Computed values

r2SCAN+rVV10 gives Ag6Ge in P63/m a bulk elastic modulus of 109 GPa. DFT (r2SCAN) predicts that Y12Ni5Ga2 in Imm2 has a ΔE_f of -0.3 eV per atom.